Computed values

r2SCAN run on TaAs (tantalum arsenide) (I4_1md, no. 109) finished: ΔE_f = -0.6 eV atom⁻¹
r²SCAN+rVV10 run on KNdGeS4 (P21) finished: ΔE_f = -1.5 eV atom⁻¹